| Formula | Symmetry | Theory | Result | experiment |
|---|---|---|---|---|
| orthorhombic CeY2S5 | Cmcm, #63 | DFT-HSE06 | calculated smallest valence-to-conduction band separation at the same k-point 1.93 eV; calculated band gap with SOC 1.80 eV; calculated minimum direct band gap with spin-orbit coupling 1.82 eV | - |
| TlAgMn2Br8 | P-3 | DFT-HSE06 | calculated smallest valence-to-conduction band separation at the same k-point 0.41 eV | - |
| triclinic C9H7FO4 | P-1, #2 | DFT-HSE06 | calculated smallest valence-to-conduction band separation at the same k-point 4.14 eV; calculated band gap with SOC 4.14 eV | - |
| monoclinic Cu2(CH4N2S)(CN)2 | P21, #4 | DFT-r2SCAN | calculated smallest valence-to-conduction band separation at the same k-point 2.32 eV | - |
| triclinic NH4ZnBP2O8 | P-1, #2 | DFT-HSE06 | calculated smallest valence-to-conduction band separation at the same k-point 7.02 eV; calculated band gap with SOC 6.97 eV | - |
| monoclinic Au2ZrTe3 | C2/m, #12 | DFT-HSE06 | calculated smallest valence-to-conduction band separation at the same k-point 0.73 eV; calculated band gap with SOC 0.60 eV; calculated minimum direct band gap with spin-orbit coupling 0.73 eV | - |
| monoclinic TiGeTe6 | C2/m, #12 | DFT-HSE06 | calculated smallest valence-to-conduction band separation at the same k-point 0.76 eV; calculated band gap with SOC 0.48 eV; calculated minimum direct band gap with spin-orbit coupling 0.62 eV | - |
| monoclinic Rb2OsO2F4 | C2/m, #12 | DFT-HSE06 | calculated smallest valence-to-conduction band separation at the same k-point 3.19 eV; calculated band gap with SOC 3.18 eV; calculated minimum direct band gap with spin-orbit coupling 3.18 eV | - |
| triclinic Sr2MnGaS5 | P1, #1 | DFT-HSE06 | calculated smallest valence-to-conduction band separation at the same k-point 1.31 eV | - |
| orthorhombic MgSe | Pmmn, #59 | r2SCAN+rVV10 | calculated smallest valence-to-conduction band separation at the same k-point 3.24 eV | MgSe (zinc blende, F-43m): band gap 4.05 eV (300 K) |
| orthorhombic MgAlH5 | C2221, #20 | DFT-HSE06 | calculated smallest valence-to-conduction band separation at the same k-point 4.62 eV; calculated band gap with SOC 4.39 eV | - |
| rhombohedral CdRhF6 | R-3, #148 | DFT-HSE06 | calculated smallest valence-to-conduction band separation at the same k-point 2.23 eV | - |
| monoclinic Ca2TaVO6 | P21/c, #14 | DFT-HSE06 | calculated smallest valence-to-conduction band separation at the same k-point 2.70 eV; calculated band gap with SOC 2.59 eV | - |
| In2GaAlS6 | C2/c | DFT-HSE06 | calculated smallest valence-to-conduction band separation at the same k-point 2.24 eV; calculated band gap with SOC 2.24 eV | - |
| triclinic La2GdAuO6 | P-1, #2 | DFT-HSE06 | calculated smallest valence-to-conduction band separation at the same k-point 3.57 eV; calculated band gap with SOC 3.40 eV | - |
| monoclinic Pt(NH3)2(OH)2Cl2 | P21/m, #11 | DFT-HSE06 | calculated smallest valence-to-conduction band separation at the same k-point 4.19 eV; calculated band gap with SOC 4.06 eV; calculated minimum direct band gap with spin-orbit coupling 4.18 eV | - |